DFT results

Compound & Symmetry & Theory & Remark & Heat of formation [eV per atom] \\
\hline
MoV2C2 & R-3m & DFT (r2SCAN) & - & -0.37 \\
Sr2ZnSbBi & Pmmn & DFT (r2SCAN) & - & -0.94 \\
monoclinic PbSnSeTe & P2/m & DFT (PBEsol) & - & -0.40 \\
RbNaCdSnS4 & I-4 & DFT (r2SCAN) & - & -1.02 \\
cubic Rb₂PdH₆ & Fm3̄m & r2SCAN+D3(BJ)-ATM & - & -0.30 \\
triclinic CaThIBr₅ & P1 & PET-MAD-S 1.6+D3(BJ) (machine-learned potential) & - & -2.20 \\
monoclinic GaAlInBP₄ & Pm & MS0 & - & -0.26 \\
cubic Ba₂ZrSnO₆ & Fm3̄m & DFT-LDA & - & -3.16 \\
TiTe3 & Cmcm & rVV10 & - & -0.43 \\
orthorhombic CrWN₂ & Pmm2 & DFT-LDA & - & -0.73 \\
orthorhombic TaNiB₄ & Cmmm & DFT (PBEsol) & - & -0.32 \\
monoclinic Ta₃Nb₃As₃SbP₂ & C2 & hybrid DFT (HSE06) & - & -0.76 \\
Pb2Zn3S2Se3 & R3m & PET-OMAD-S (machine-learned potential) & - & -0.52 \\
La2ScIn3Te6 & Cm & hybrid DFT (HSE06) & - & -1.12 \\
Y3PtZn2 & P4/mmm & BEEF-vdW & - & -0.67 \\
tetragonal CaPtFeSi₂ & I4̄m2 & PET-OMat-S (machine-learned potential) & - & -0.72 \\
TiSi3C4 & R3m & DFT (PBEsol) & - & -0.17 \\
hexagonal RbAgSc₂S₄ & P6̄m2 & DFT (r2SCAN) & - & -1.71 \\
trigonal Pt₂Te₃S & P3̄m1 & HSE06+D3(BJ) & - & -0.45 \\
orthorhombic Na₂HgBi & Cmcm & SevenNet-0 (machine-learned potential) & doubtful: it relaxed to a cell whose proportions differ from the given one's by over 8% & -0.33 \\
D022 niobium trialuminide & I4/mmm & DFT (r2SCAN) & - & -0.49 \\
chalcopyrite magnesium silicon arsenide & - & hybrid DFT (HSE06) & - & -0.41 \\
rhombohedral TiMoC & R3̄m & SevenNet-0 (machine-learned potential) & - & -0.53 \\
rhombohedral MgZnSeTe & R3m & PBEsol+D3(BJ) & - & -0.72 \\